Calculated properties

Al3Sc [Pm-3m], AuCu₃-type structure, shear strain on (001) in [110], with all other stresses allowed to relax by r²SCAN => strain energy at 1.4% shear strain 0.9 meV atom⁻¹, strain energy at 3.5% shear strain 5.6 meV atom⁻¹, strain energy at 7% shear strain 21.6 meV atom⁻¹, strain energy at 10.5% shear strain 46.8 meV atom⁻¹, strain energy at 14% shear strain 80.5 meV atom⁻¹, strain energy at 17.5% shear strain 119.8 meV atom⁻¹
elementary step CH3CH2OH* → CH3CH2O* + H* on the Rh(111) surface precovered by 2.5 Me-amd nm⁻², 1.57 nm² cell, Me-amd: N,N'-dimethylacetamidinate by rev-vdW-DF2 (remark: this method missed its lab check on clean surfaces' barriers) => reaction barrier measured from the adsorbed reactant 0.73 eV, reverse barrier height, Eb,rev, from products at infinite separation on the surface 0.83 eV
interstitial O near the interface of Si2N2O on Si(001), 1.8 Å into the Si from interface 2, bonded to 2 Si at charge 0, bonded to 2 Si at charge -2 by TASK (remark: one site in one model; a metastable level in HSE06; the same calculation in HSE06 missed its lab check) => E(-1/-2) − EV, with EV of Si 0.50 eV
gas-phase protonolysis TS for NbCl4F + HF → NbCl3F2 + HCl, along the singlet reaction coordinate by ωB97X-D3(BJ) => forming H–Cl bond length 1.51 angstrom, Mayer bond order (MBO) of the H–Cl bond being formed 0.54
Si cluster model Si(SiH3)F2-H undergoing Si-H oxidation by aqueous ClO⁻, multistep oxidation in 1 M etchant with 3 extra explicit solvent waters by ωB97M-V/SMD//B3LYP-D4 (remark: this method missed its lab check) => ΔEel(separated reactants → reactant complex) -35.9 kJ/mol, electronic energy of INT (adduct) relative to infinitely separated reactants -85.4 kJ/mol, electronic energy of the second transition state relative to the separated reactants (H-O forms, Si-H breaks and O-Cl breaks) -22.8 kJ/mol, electronic energy change from the isolated reactants to the product complex -497.7 kJ/mol
a-InZnO (In:Zn = 1:5), Zn atom (bonded to 4 O at 1.93 to 2.04 Å) (the lower in coupling of 2 such), pristine, quenched model 6 by r²SCAN (remark: such values missed their lab check; a learned potential made the glass) => zinc-67 quadrupolar coupling C_Q -20.4 MHz, asymmetry ηQ of the quadrupole coupling tensor 0.22
BN [P63mc], cleavage on the (10-10) plane, wurtzite structure, cut between atomic planes 1.47 Å apart, with B and N outermost on both sides by r²SCAN+rVV10 on r²SCAN geometries (remark: not checked against measurements) => work of cleavage into two relaxed (1×1) surfaces 4.87 J/m^2, sum of the unrelaxed surface energies of the two cleavage faces (γ1 + γ2) 9.01 J/m^2, rigid-block cohesive strength estimated at the separation of maximum traction in r2SCAN 83.8 GPa
fluorinated β-Ga2O3(010) with 11.6 F/nm², ligand transfer F* + SiH2Cl2 → Cl* + SiH2FCl, which hands Cl to a top Ga atom (originally bonded to 3 F and 2 O), surface area of 1.37 nm² per cell by transition-state theory on HSE06-D3(BJ)//r²SCAN+rVV10 (remark: r2SCAN+rVV10 missed its lab check on barriers; a lower path may exist; the surface is metastable, as it has a lower form) => log10 of the rate constant (s⁻¹) from the adsorbed state at 150 °C 11.9, log10 of the rate constant (s⁻¹) from the adsorbed state at 250 °C 12.0, log10 of the rate constant (s⁻¹) from the adsorbed state at 350 °C 12.1
Cu [Fm-3m], ordered alloy with Cd on 1 of 16 Cu sites, neutral Cu15Cd cell of symmetry Im-3m, in tension along [110], other stresses relaxed by RPBE (remark: not checked against measurements; earlier instabilities weren't tested) => ideal tensile strength (first maximum of the true stress) 3.63 GPa, critical engineering strain εc at peak tensile stress 7.5 %, change in ideal tensile strength relative to the pure host -18.2 %
bare anatase-phase TiO2 (101) substrate, Cl atom (bonded to Mo; one of 2 alike) of intact adsorbed MoOCl4, adsorbate coverage of 0.86 per nm² by r²SCAN+rVV10 (remark: partly dissociated, with a bond stretched by over 18%; at best metastable, as a reacted form is lower) => interatomic distance between bonded Cl and Mo atoms 2.28 angstrom, height above the topmost non-hydrogen atom of the adsorbate-free surface 4.1 angstrom
a-In–Ga–Zn–O with cation ratio In:Ga:Zn = 3:2:1, O atom (bonded to 2 In and 1 Zn at 2.00 to 2.12 Å), pristine, quenched model 7 by r²SCAN (remark: such values missed their lab check; a learned potential made the glass; the sign means little, as η is near 1) => ¹⁷O NMR quadrupolar coupling parameter C_Q -3.75 MHz, asymmetry ηQ of the quadrupole coupling tensor 0.90
Ta4N5 [I4/m], O hopping between interstitial positions, O adjacent to 3 Ta and 4 N at the highest saddle of the three-dimensional diffusion path, with host N shifted out of lattice positions by r²SCAN => lower local-mode energy ħω_⊥ of oxygen transverse to the path (frozen host) 79 meV, ħω of O (stiffer of two modes perpendicular to the path, fixed host) 101 meV
clean GaN(10-10) surface, ordered monolayer of the carboxylic acid C12H24O2 (R-COOH → RCOO* + H*, R = undecyl, H* on a surface anion), areal density 3.04 nm⁻², 1-molecule supercell by BEEF-vdW on rev-vdW-DF2 geometries (remark: not checked against measurements) => monolayer formation energy per molecule from the uncoated substrate and the vapor (negative values favorable) -3.92 eV
gas-phase reaction [Y(OMe)3]2 → 2 Y(OMe)3 by a collision-limit estimate on ωB97M(2)//PBE0-D3(BJ) (remark: not checked against measurements) => upper-bound log10 k(p→∞) at 200 °C, with k in s⁻¹ -8.5, upper-bound log10 k(p→∞) at 300 °C, with k in s⁻¹ -3.5, upper-bound log10 k(p→∞) at 400 °C, with k in s⁻¹ 0.0
SiH2Cl adsorbed on F-precovered (16.3 nm⁻²) Si-terminated NbSi2(10-12), in-plane cell area 1.53 nm² by RPBE//rev-vdW-DF2 (remark: the same calculation in rev-vdW-DF2 missed its lab check on clean surfaces; the surface itself rearranges; the layer rearranges into a higher form than its reference, and a lower one may exist; the layer has a lower arrangement that the search missed; may include a further rebuilding of the surface) => formation energy E_f with respect to gaseous SiH4, HCl and H2 0.69 eV, adsorption energy penalty vs. the clean surface (positive = weaker binding) 1.72 eV
clean Si0.5Ge0.5(100)-p(2×2) with buckled dimers, Si atom (in Cl3Si; bonded to 3 Cl, and to Ge of the surface) of reacted SiCl4 (split into Cl3Si (on Ge) and Cl (on Si)), adsorbate coverage of 0.82 per nm² by r²SCAN on r²SCAN+rVV10 geometries (remark: one random arrangement of the alloy; other products may be lower) => Bader atomic charge q(Si) in the electronic ground state 2.18 e, net Bader charge of the core-ionized silicon atom, core-hole charge included 1.54 e, gain in QTAIM electron population of the adsorbate due to the core hole (exaggerates the charge transfer) 0.66
freestanding monolayer 2H-MoTe2 with NH2 at the Te site by HSE => q_max (stable charge states) 1 e, q_min (stable charge states) -1 e
B1 MgO, N_O–Li_Mg pair, charge 0, spin 1, about C2v symmetry, nucleus: O with 6 Mg at 2.09 to 2.11 Å, 3.01 Å from the atom with the most spin, mean of 2 alike by PBEsol on HSE06 geometries => ¹⁷O hyperfine coupling (Axx + Ayy + Azz)/3 1.37 MHz, anisotropic ¹⁷O hyperfine coupling constant b (A∥ = a + 2b) -0.12 MHz, ¹⁷O NQCC -0.35 MHz, spin density integrated over the atom's Voronoi cell -0.003 electrons
gas-phase dissociative electron attachment e⁻ + In(OH)(Me-amd)2 → In(OH)(Me-amd) + Me-amd⁻, Me-amd: N,N'-dimethylacetamidinato by PBE0-D3(BJ)//ωB97X-D3(BJ) (remark: not checked against measurements) => thermochemical threshold at 0 K 1.56 eV
a-InGaO (In:Ga = 2:1), O atom (bonded to 3 In and 1 Ga; 3.21 Å from the defect) at an O vacancy holding one H (charge +1; as H on metal; the missing O was bonded to 2 In and 2 Ga; nearest metals Ga at 2.0 Å, In at 2.0 Å, In at 2.2 Å, Ga at 2.5 Å and Ga at 3.7 Å) by r²SCAN (remark: such values missed their lab check; a learned potential made the glass) => ¹⁷O NMR quadrupolar coupling parameter C_Q 2.04 MHz, asymmetry ηQ of the quadrupole coupling tensor 0.64
alpha-Al2O3 [R-3c], Mg on Al's site next to N on O's site, charge +3, spin 1/2, about C1 symmetry, nucleus: N with 2 O at 1.34 to 1.35 Å and 1 Mg at 2.11 Å, part of the defect and with the most spin by HSE => Np↑ − Np↓ in the atom's PAW sphere 0.480 electrons
gaseous HfOBr2, name: dibromooxohafnium by binary-encounter-Bethe (BEB) theory on G0W0 levels//ωB97X-D3(BJ) (remark: not checked against measurements) => peak total electron-impact ionisation cross-section 14.1 Å², electron energy at the ionization cross section maximum 68 eV
O3* on bixbyite In2O3(111) fluorinated to 10.1 F per nm², non-dissociative adsorption, θ = 0.56 nm⁻² by r²SCAN+rVV10 (remark: one of several forms of this termination) => total Bader charge summed over the adsorbate atoms, net of nuclear charge -0.03 e, change in vacuum level on adsorption -0.23 eV
zinc-blende ZnSe [F-43m], interstitial H, charge +1 by r²SCAN (remark: rough, as an atom is too loosely held to be harmonic) => bond-stretching force constant k between H and its nearest Se neighbor 18.7 eV/Å², bond-stretching force constant k between H and its nearest Zn neighbor -0.2 eV/Å², H–Zn stretching force constant for the 2nd to 4th nearest Zn atoms 0.2 eV/Å², H–Se stretching force constant for the 2nd to 4th nearest Se atoms 0.2 eV/Å²